{"formula": "orthorhombic ZnBeSi2N4", "sg": "Pmn21, no. 31", "xc": "a search for surface states (r2SCAN)", "computed total in-gap energy width of surface states [eV]": 1.18, "computed extension of filled surface states into the gap from the valence band edge [eV]": 0.10, "computed extent of unoccupied surface states into the band gap [eV]": 1.08}
{"formula": "tetragonal Mg2TeS", "sg": "P-4m2, no. 115", "xc": "a search for surface states (r2SCAN)", "remark": "may differ on a face or cut of like energy", "computed total in-gap energy width of surface states [eV]": 0.00, "computed extension of filled surface states into the gap from the valence band edge [eV]": 0.00, "computed extent of unoccupied surface states into the band gap [eV]": 0.00}
{"formula": "orthorhombic IrSbS", "sg": "Pca21, no. 29", "xc": "a search for surface states (r2SCAN)", "computed total in-gap energy width of surface states [eV]": 0.45, "computed extension of filled surface states into the gap from the valence band edge [eV]": 0.36, "computed extent of unoccupied surface states into the band gap [eV]": 0.09}
{"formula": "monoclinic yttrium oxyorthogermanate (Y2GeO5)", "sg": "C2/c, no. 15", "case": "face: (1 0 -1)", "xc": "a search for surface states (r2SCAN)", "computed total in-gap energy width of surface states [eV]": 0.30, "computed extension of filled surface states into the gap from the valence band edge [eV]": 0.28, "computed extent of unoccupied surface states into the band gap [eV]": 0.02}
{"formula": "triclinic Ba4Ge5Si3O20", "sg": "P1, no. 1", "xc": "a search for surface states (r2SCAN)", "remark": "a learned potential puts a cut that couldn't be used 0.34 J/m² lower", "computed total in-gap energy width of surface states [eV]": 1.46, "computed extension of filled surface states into the gap from the valence band edge [eV]": 1.03, "computed extent of unoccupied surface states into the band gap [eV]": 0.43}
{"formula": "monoclinic Tl2In2SeS3", "sg": "C2/c, no. 15", "xc": "a search for surface states (r2SCAN+rVV10)", "computed total in-gap energy width of surface states [eV]": 0.00, "computed extension of filled surface states into the gap from the valence band edge [eV]": 0.00, "computed extent of unoccupied surface states into the band gap [eV]": 0.00}
{"formula": "triclinic Cu2Al2W3MoO16", "sg": "P1, no. 1", "xc": "a search for surface states (r2SCAN)", "remark": "may differ on a face or cut of like energy; a learned potential puts a cut that couldn't be used 0.25 J/m² lower", "computed total in-gap energy width of surface states [eV]": 0.03, "computed extension of filled surface states into the gap from the valence band edge [eV]": 0.00, "computed extent of unoccupied surface states into the band gap [eV]": 0.02}
{"formula": "monoclinic Ag2BeSiSe4", "sg": "Pc, no. 7", "xc": "a search for surface states (r2SCAN+rVV10)", "computed total in-gap energy width of surface states [eV]": 0.00, "computed extension of filled surface states into the gap from the valence band edge [eV]": 0.00, "computed extent of unoccupied surface states into the band gap [eV]": 0.00}
{"formula": "orthorhombic magnesium zinc oxide (Mg7Zn3O10)", "sg": "Pmmm, no. 47", "xc": "a search for surface states (r2SCAN)", "remark": "may differ on a face or cut of like energy", "computed total in-gap energy width of surface states [eV]": 0.37, "computed extension of filled surface states into the gap from the valence band edge [eV]": 0.00, "computed extent of unoccupied surface states into the band gap [eV]": 0.37}
{"formula": "orthorhombic gallium aluminum arsenide (GaAlAs2)", "sg": "Pna21, no. 33", "case": "face: (1 0 0)", "xc": "a search for surface states (r2SCAN)", "computed total in-gap energy width of surface states [eV]": 0.08, "computed extension of filled surface states into the gap from the valence band edge [eV]": 0.00, "computed extent of unoccupied surface states into the band gap [eV]": 0.08}
{"formula": "Sr2Al(PO4)(OH)4", "sg": "I-4", "xc": "a search for surface states (r2SCAN)", "computed total in-gap energy width of surface states [eV]": 0.88, "computed extension of filled surface states into the gap from the valence band edge [eV]": 0.59, "computed extent of unoccupied surface states into the band gap [eV]": 0.29}
{"formula": "Ag2ZnBe3Al2Te8", "sg": "P-4", "xc": "a search for surface states (r2SCAN+rVV10)", "remark": "may differ on a face or cut of like energy", "computed total in-gap energy width of surface states [eV]": 0.36, "computed extension of filled surface states into the gap from the valence band edge [eV]": 0.07, "computed extent of unoccupied surface states into the band gap [eV]": 0.29}
{"formula": "BaAl4O7", "sg": "Pmn21", "xc": "a search for surface states (r2SCAN)", "remark": "a learned potential puts a cut that couldn't be used 0.18 J/m² lower", "computed total in-gap energy width of surface states [eV]": 2.40, "computed extension of filled surface states into the gap from the valence band edge [eV]": 2.39, "computed extent of unoccupied surface states into the band gap [eV]": 0.01}
{"formula": "tetragonal zinc beryllium telluride (ZnBeTe2)", "sg": "I-42d, no. 122", "xc": "a search for surface states (r2SCAN+rVV10)", "remark": "may differ on a face or cut of like energy", "computed total in-gap energy width of surface states [eV]": 0.15, "computed extension of filled surface states into the gap from the valence band edge [eV]": 0.00, "computed extent of unoccupied surface states into the band gap [eV]": 0.15}
{"formula": "orthorhombic ZnBeGeSiN4", "sg": "Pmn21, no. 31", "xc": "a search for surface states (r2SCAN)", "computed total in-gap energy width of surface states [eV]": 0.49, "computed extension of filled surface states into the gap from the valence band edge [eV]": 0.12, "computed extent of unoccupied surface states into the band gap [eV]": 0.36}
{"formula": "BeSi4O9", "sg": "C2", "xc": "a search for surface states (r2SCAN)", "computed total in-gap energy width of surface states [eV]": 1.03, "computed extension of filled surface states into the gap from the valence band edge [eV]": 1.03, "computed extent of unoccupied surface states into the band gap [eV]": 0.00}
{"formula": "MgBe3Te2Se2", "sg": "Pmn21", "xc": "a search for surface states (r2SCAN+rVV10)", "remark": "may differ on a face or cut of like energy", "computed total in-gap energy width of surface states [eV]": 0.11, "computed extension of filled surface states into the gap from the valence band edge [eV]": 0.00, "computed extent of unoccupied surface states into the band gap [eV]": 0.11}
{"formula": "α-strontium hydrogen phosphate", "xc": "a search for surface states (r2SCAN)", "remark": "may differ on a face or cut of like energy", "computed total in-gap energy width of surface states [eV]": 0.15, "computed extension of filled surface states into the gap from the valence band edge [eV]": 0.11, "computed extent of unoccupied surface states into the band gap [eV]": 0.04}
{"formula": "orthorhombic MgAl2As2Te", "sg": "Cmc21, no. 36", "xc": "a search for surface states (r2SCAN)", "computed total in-gap energy width of surface states [eV]": 0.27, "computed extension of filled surface states into the gap from the valence band edge [eV]": 0.00, "computed extent of unoccupied surface states into the band gap [eV]": 0.27}
{"formula": "rhombohedral gallium aluminum oxide (GaAl3O6)", "sg": "R3, no. 146", "xc": "a search for surface states (r2SCAN)", "remark": "may differ on a face or cut of like energy", "computed total in-gap energy width of surface states [eV]": 2.54, "computed extension of filled surface states into the gap from the valence band edge [eV]": 1.39, "computed extent of unoccupied surface states into the band gap [eV]": 1.15}
{"formula": "Mg3PN", "sg": "Pnma", "xc": "a search for surface states (r2SCAN)", "remark": "may differ on a face or cut of like energy", "computed total in-gap energy width of surface states [eV]": 0.42, "computed extension of filled surface states into the gap from the valence band edge [eV]": 0.00, "computed extent of unoccupied surface states into the band gap [eV]": 0.42}
{"formula": "orthorhombic In6As2Se5S", "sg": "Pmm2, no. 25", "case": "face: (0 1 0)", "xc": "a search for surface states (r2SCAN+rVV10)", "computed total in-gap energy width of surface states [eV]": 0.09, "computed extension of filled surface states into the gap from the valence band edge [eV]": 0.00, "computed extent of unoccupied surface states into the band gap [eV]": 0.09}
{"formula": "orthorhombic zinc sulphate (ZnSO4)", "sg": "P212121, no. 19", "xc": "a search for surface states (r2SCAN)", "computed total in-gap energy width of surface states [eV]": 0.54, "computed extension of filled surface states into the gap from the valence band edge [eV]": 0.40, "computed extent of unoccupied surface states into the band gap [eV]": 0.14}
{"formula": "orthorhombic Be4TeS3", "sg": "Pmn21, no. 31", "xc": "a search for surface states (r2SCAN)", "remark": "may differ on a face or cut of like energy", "computed total in-gap energy width of surface states [eV]": 0.33, "computed extension of filled surface states into the gap from the valence band edge [eV]": 0.19, "computed extent of unoccupied surface states into the band gap [eV]": 0.15}
{"formula": "MgBe3Te4", "sg": "I-42m", "case": "face: (1 1 0)", "xc": "a search for surface states (r2SCAN+rVV10)", "computed total in-gap energy width of surface states [eV]": 0.23, "computed extension of filled surface states into the gap from the valence band edge [eV]": 0.00, "computed extent of unoccupied surface states into the band gap [eV]": 0.23}
{"formula": "orthorhombic BaGeSiO5", "sg": "P212121, no. 19", "xc": "a search for surface states (r2SCAN)", "computed total in-gap energy width of surface states [eV]": 0.06, "computed extension of filled surface states into the gap from the valence band edge [eV]": 0.03, "computed extent of unoccupied surface states into the band gap [eV]": 0.03}
{"formula": "orthorhombic gallium phosphate (GaPO4)", "sg": "Pbca, no. 61", "xc": "a search for surface states (r2SCAN)", "computed total in-gap energy width of surface states [eV]": 0.28, "computed extension of filled surface states into the gap from the valence band edge [eV]": 0.28, "computed extent of unoccupied surface states into the band gap [eV]": 0.00}
{"formula": "Ag2GeBr4", "sg": "Cm", "xc": "a search for surface states (r2SCAN)", "computed total in-gap energy width of surface states [eV]": 0.10, "computed extension of filled surface states into the gap from the valence band edge [eV]": 0.10, "computed extent of unoccupied surface states into the band gap [eV]": 0.00}
{"formula": "chalcopyrite CuBSe2", "xc": "a search for surface states (r2SCAN)", "computed total in-gap energy width of surface states [eV]": 0.57, "computed extension of filled surface states into the gap from the valence band edge [eV]": 0.00, "computed extent of unoccupied surface states into the band gap [eV]": 0.57}
{"formula": "orthorhombic zinc beryllium sulfide (ZnBe2S3)", "sg": "Imm2, no. 44", "xc": "a search for surface states (r2SCAN+rVV10)", "remark": "may differ on a face or cut of like energy", "computed total in-gap energy width of surface states [eV]": 0.22, "computed extension of filled surface states into the gap from the valence band edge [eV]": 0.00, "computed extent of unoccupied surface states into the band gap [eV]": 0.22}
{"formula": "rhombohedral strontium arsenate (Sr3(AsO4)2)", "sg": "R-3m, no. 166", "case": "face: (1 1 0)", "xc": "a search for surface states (r2SCAN)", "computed total in-gap energy width of surface states [eV]": 0.78, "computed extension of filled surface states into the gap from the valence band edge [eV]": 0.72, "computed extent of unoccupied surface states into the band gap [eV]": 0.06}
{"formula": "orthorhombic AlSi3C3N", "sg": "Pmn21, no. 31", "xc": "a search for surface states (r2SCAN)", "remark": "may differ on a face or cut of like energy", "computed total in-gap energy width of surface states [eV]": 0.00, "computed extension of filled surface states into the gap from the valence band edge [eV]": 0.00, "computed extent of unoccupied surface states into the band gap [eV]": 0.00}